Calculated properties

Formula; Symmetry; System; Theory; Remark; Result
diffusion of the Si self-interstitial along the coincidence interface of B20 CoSi(001) with Ti(0001); -; surface cell ratio 6:15, misorientation 0°, Ti strain ε1 = 3.4%, ε2 = -0.5%; GGA-PBEsol; "the same calculation in r2SCAN missed its lab check; an idealized interface; metastable, as the host can rebuild around the defect; not relaxed in its magnetic state; the interface was relaxed in a higher electronic state"; diffusion barrier along [010] 2.94 eV
titanium carbosilicide; P6_3/mmc, hexagonal; Pd diffusing by the vacancy mechanism, occupying the Si lattice site, associated with a missing Si atom; RPBE on r2SCAN geometries; "not checked against measurements; activation energies built on it missed their lab check"; "activation energy for migration within the (001) plane 0.71 eV; E_saddle,max (solute hops) − E_min (solute–vacancy pair) 0.26 eV"
Ru2Al3; I4/mmm, tetragonal; Ca diffusing by the vacancy mechanism, occupying the Al lattice site, associated with a missing Al atom; RPBE on r2SCAN geometries; "not checked against measurements; an upper bound; activation energies built on it missed their lab check"; "activation energy for migration within the (001) plane 1.53 eV; upper-bound activation energy for migration in three dimensions 3.52 eV; E_saddle,max (solute hops) − E_min (solute–vacancy pair) 0.29 eV"
rhodium aluminide; Pm-3m, cubic; Rh diffusion via vacancies, diffusion of a constituent element; optB86b-vdW on r2SCAN geometries; "not checked against measurements; activation energies built on it missed their lab check"; migration barrier in all three dimensions 3.33 eV
iridium(IV) oxide; P4_2/mnm, tetragonal; interstitial Rh diffusion; PBEsol on r2SCAN geometries; not checked against measurements; "diffusion barrier along [001] 0.18 eV; migration barrier in all three dimensions 1.82 eV; solution energy at the highest saddle point, relative to bulk Rh 5.35 eV"
diffusion of the interstitial N along the coincidence interface of Al3Sc(111) with N-terminated TiN(111); -; coincidence-site match of 1:4 surface cells, θ = 0°, TiN strain -3.4%, -3.4%; RPBE; "the same calculation in r2SCAN missed its lab check; an idealized interface"; "diffusion barrier along [10-1] 0.26 eV; diffusion barrier along [-12-1] 0.26 eV; excess migration barrier over bulk for the easiest direction -0.64 eV; migration barrier in the easiest direction minus the bulk's, plus the segregation energy -0.82 eV"
diffusion of the pair of substitutional B and a vacancy on Si sites along the Σ11 (113)[1-10] symmetric tilt grain boundary in fluorite NiSi2; -; -; RPBE; not checked against measurements; "diffusion barrier along [1-10] 1.16 eV; diffusion barrier along [33-2] 2.51 eV"
tungsten monocarbide; P-6m2, hexagonal; interstitial Rh diffusion; RPBE on r2SCAN geometries; not checked against measurements; "activation energy for migration within the (001) plane 1.11 eV; upper-bound activation energy for migration in three dimensions 3.65 eV; solution energy at the highest saddle point, relative to bulk Rh 11.40 eV"